## tetragonal YTiNi2 (space group P4/mmm)
DFT (r2SCAN) results
bare plasma frequency ω_pl: 4.36 eV
root mean square (RMS) electron velocity on the Fermi surface: 4.35 ×10⁵ m/s
bulk resistivity × electron mean free path: 12.2 ×10⁻¹⁶ Ω m²
min. plasma freq.: 2.85 eV
max. plasma freq.: 4.95 eV
resistivity × MFP along the best axis: 9.55 ×10⁻¹⁶ Ω m²

## orthorhombic YAg2Zn5 (space group Immm)
DFT (r2SCAN) results
Y-site V_zz: -5.12 ×10²¹ V/m²
EFG asymmetry parameter η at the Y site: 0.69
Ag-site V_zz: -6.97 ×10²¹ V/m²
EFG asymmetry parameter η at the Ag site: 0.54

## monoclinic HgPu2Br6 (space group C2/m)
r²SCAN+rVV10 results
energy above hull (E_hull): 123 meV per atom
cohesive energy (E_coh): 3.49 eV per atom
crystal density: 5.55 g/cm³
formation energy E_f calculated with spin–orbit coupling (SOC): -1.563 eV per atom

## Fe2B7 (space group Pbam)
DFT (r2SCAN) results
mean Bader effective charge Q_B of Fe: 0.54 e
mean Bader effective charge Q_B of B: -0.15 e

## tetragonal BaAl2 (space group P4/nmm)
DFT (r2SCAN) results
elastic shear modulus: 19.3 GPa
elastic modulus: 46.5 GPa
Poisson ratio: 0.20
crystal density: 3.61 g/cm³
bulk modulus under hydrostatic loading: 26.0 GPa
universal anisotropy index A^U: 1.7

## hexagonal CsLuS2 (space group P63/mmc)
r²SCAN+rVV10 results
pressure derivative of the band gap: -46.8 meV/GPa
calculated dE_g/d ln V: 2.33 eV
bulk modulus under hydrostatic loading: 49.9 GPa

## monoclinic Y4PtTe2Se (space group P2/m)
r²SCAN+rVV10 results
remark: metallic, and in good metals electrons carry most of the heat
bulk-to-shear modulus ratio: 1.85
longitudinal sound velocity v_L: 4.10 km s⁻¹
S-wave velocity V_S: 2.29 km s⁻¹
v_m: 2.55 km s⁻¹
Debye characteristic temperature: 254 K
minimum phonon thermal conductivity: 0.54 W/(m K)

## monoclinic BiSnBS4 (space group P21)
r²SCAN+rVV10 results
elastic constant C11: 37.6 GPa
elastic constant C12: 3.7 GPa
elastic constant C13: 12.8 GPa
elastic constant C22: 105 GPa
elastic constant C23: 3.4 GPa
elastic constant C33: 41.8 GPa

## orthorhombic K2Li2SnTe4 (space group Fmm2)
r²SCAN+rVV10 shifted to the HSE06 gap results
calculated excess of the optical onset over the energy gap: 0.64 eV
threshold energy for direct absorption of 10 per micrometer: 2.64 eV
589 nm absorption coefficient due to k-conserving transitions: 0.21 per μm
maximum theoretical PV efficiency for a 0.5-micrometer-thick absorber (direct absorption only): 12.4 %

## tetragonal MgPd2Zn2 (space group P4/mbm)
DFT (r2SCAN) results
density of states at the Fermi energy: 0.35 per eV per atom

## cubic Cd2Fe2O7 (space group Fd-3m)
r²SCAN+U shifted to the HSE06 gap results
refractive index in the long-wavelength limit: 3.88
ε_∞: 15.1
589 nm refractive index: 5.06
threshold energy for direct absorption of 1 per micrometer: 0.87 eV
calculated excess of the optical onset over the energy gap: 0.00 eV
threshold energy for direct absorption of 10 per micrometer: 0.94 eV

## monoclinic Ca8NiAu2 (space group C2/m)
DFT (r2SCAN) results
unscreened free-carrier plasma energy ħω_p: 2.54 eV
lowest bare plasma energy over all polarisations: 2.16 eV
lowest volume plasmon energy E_p: 4.11 eV
width of the transparent region above the plasmon frequency: 0.00 eV
LSPR quality factor −ε′/ε″ (λ = 633 nm): 0.96
solar absorptance α_s (opaque): 33 %

## Ra2NiPaO6 (space group Fm-3m)
r²SCAN+U results
NN Ni–O separation: 2.07 Å
NN Pa–O separation: 2.16 Å
NN Ra–O separation: 2.99 Å

## VMnAs (space group P4/nmm)
DFT (r2SCAN) results
magnitude of the Mn quadrupole coupling constant: 30.5 MHz
highest NQR transition frequency for Mn: 9.15 MHz
As-site V_zz: -5.54 ×10²¹ V/m²
EFG asymmetry parameter η at the As site: 0.00
magnitude of the As quadrupole coupling constant: 41.7 MHz
highest NQR transition frequency for As: 20.8 MHz

## orthorhombic WAl2 (space group Cmcm)
DFT (r2SCAN) results
mean Bader effective charge Q_B of W: -2.92 e
mean Bader effective charge Q_B of Al: 1.46 e

## orthorhombic KNbV2O8 (space group Pnma)
DFT (r2SCAN) results
NN V–O separation: 1.60 Å
NN Nb–O separation: 1.95 Å
NN K–O separation: 2.66 Å